DFT results

| compound | symmetry | theory | Drude plasma frequency [eV] | √⟨v_F²⟩ [×10⁵ m/s] | ρ·λ [×10⁻¹⁶ Ω m²] | lowest plasma frequency ωp [eV] | largest intraband plasma frequency [eV] | ρλ along the most favorable axis [×10⁻¹⁶ Ω m²] |
|---|---|---|---|---|---|---|---|---|
| La2Ca4Sb3O2 | I4/mmm, #139 | r²SCAN+rVV10 | 2.19 | 4.22 | 45.8 | 0.13 | 2.68 | 30.6 |
| Ti4Sb2AsP | P-3m1, #164 | DFT-r2SCAN | 2.01 | 2.74 | 37.0 | 1.58 | 2.19 | 31.7 |
| Al3Au2AgY2Ca | Amm2, #38 | DFT-r2SCAN | 4.03 | 4.97 | 16.2 | 3.64 | 4.59 | 11.3 |
| SnPd4Sr2Si3 | P-4m2, #115 | DFT-r2SCAN | 4.87 | 6.41 | 13.6 | 3.08 | 5.55 | 10.3 |
| Pt2RhNi9 | P4/mmm, #123 | DFT-r2SCAN | 5.87 | 3.60 | 7.03 | 5.73 | 5.94 | 6.57 |
| AlBa3 | Cmcm, #63 | DFT-r2SCAN | 1.15 | 1.92 | 76.2 | 0.89 | 1.45 | 53.2 |
| ScMg3S4 | I4/mmm, #139 | DFT-r2SCAN | 2.61 | 3.86 | 29.9 | 0.71 | 3.16 | 20.7 |
| Ni2Mg3 | R-3, #148 | DFT-r2SCAN | 3.94 | 4.34 | 14.9 | 3.70 | 4.37 | 12.5 |
| Ni8B2As | C2/m | DFT-r2SCAN | 3.67 | 2.88 | 11.6 | 2.85 | 4.39 | 8.65 |
| Sn4Ag2Ca3 | C2/m, #12 | DFT-r2SCAN | 3.62 | 6.03 | 23.7 | 2.19 | 4.38 | 17.6 |
| AuIr2Ti3 | P4/mmm, #123 | DFT-r2SCAN | 4.41 | 3.98 | 11.2 | 3.49 | 4.80 | 9.51 |
| SnRu5Ta2B2 | P4/mbm, #127 | DFT-r2SCAN | 2.97 | 3.91 | 23.7 | 1.43 | 4.73 | 10.1 |
| Pd6La2Sb3 | P-62m, #189 | DFT-r2SCAN | 2.46 | 3.76 | 32.6 | 2.43 | 2.53 | 27.3 |
| Au10Pt2Sr | Fmmm, #69 | DFT-r2SCAN | 4.56 | 7.37 | 18.4 | 3.89 | 4.98 | 15.7 |
| Ni4AuZn5 | P4/mmm | DFT-r2SCAN | 6.17 | 7.62 | 10.8 | 5.62 | 7.15 | 8.83 |
| Ba5SrIn6 | Immm | DFT-r2SCAN | 1.18 | 3.25 | 128 | 1.13 | 1.26 | 112 |
| Mo3Ba2As3 | P-6m2, #187 | DFT-r2SCAN | 1.73 | 4.84 | 82.0 | 0.92 | 2.71 | 35.7 |
| Rh2CoFe | I-4m2, #119 | DFT-r2SCAN | 4.61 | 3.89 | 10.8 | 4.44 | 4.69 | 10.4 |
| InRb2Sb2 | C2/m, #12 | r²SCAN+rVV10 | 0.86 | 1.80 | 146 | 0.37 | 1.36 | 63.5 |
| RhZnTeO6 | P-31c, #163 | DFT-r2SCAN | 1.25 | 1.28 | 43.0 | 0.98 | 1.36 | 38.8 |
| GaIr2La2 | C2/c, #15 | DFT-r2SCAN | 2.23 | 3.17 | 33.8 | 2.16 | 2.31 | 31.1 |
| NiRuGe2 | Pmc21 | DFT-r2SCAN | 1.22 | 2.37 | 85.0 | 1.05 | 1.50 | 64.0 |
| InRh4Mg5 | P4/mmm, #123 | DFT-r2SCAN | 5.57 | 6.80 | 11.3 | 4.45 | 6.06 | 9.48 |
| Mn3Ag4CsCl12 | R32, #155 | r²SCAN+U+rVV10 | 0.60 | 0.86 | 125 | 0.54 | 0.72 | 99.2 |